Computed values

We ran HSE06 on aluminum on the gallium site (4-fold site) in Sr2Ni4Ga3Sn [C222] (substituted fraction x = 1/9) and found that its DOS within ~0.4 eV of E_F is 0.421 states/eV per atom. When sodium on the tantalum site in MAX-phase Ta2GaC (substituted fraction x = 1/16) is calculated with HSE06, the DOS within ~0.4 eV of E_F is 0.261 states/eV per atom. When tellurium on the antimony site in ordered Ga0.5Al0.5Sb [C222] (Te doping level: 10%) is calculated with r²SCAN+SOC, the DOS within ~0.4 eV of E_F is 0.367 states/eV per atom. When manganese on the ruthenium site in YRu2Ga2B [P4/mmm] (substituted fraction x = 1/8) is calculated with PBEsol, the DOS within ~0.4 eV of E_F is 0.454 states/eV per atom. When a neutral N interstitial in Ag2GaAl6 [C2/m] (27-atom cell) is calculated with PBEsol, the DOS within ~0.4 eV of E_F is 0.374 states/eV per atom. We ran r2SCAN on phosphorus on the selenium site (4-fold site) in Bi5Se8 [F-43m] (P doping level: 12.5%) (remark: doubtful: the average over energy may be far from the value at the Fermi level itself, and can even change the other way) and found that its DOS within ~0.4 eV of E_F is 0.427 states/eV per atom. When Ti substituting for V in VW2B2 [P4/mbm] (1 in 6) is calculated with SOGGA11, the DOS within ~0.4 eV of E_F is 0.446 states/eV per atom. We ran r2SCAN on tantalum on the hafnium site in HfWSi [Pnma] (substituted fraction x = 1/8) and found that its DOS within ~0.4 eV of E_F is 0.401 states/eV per atom.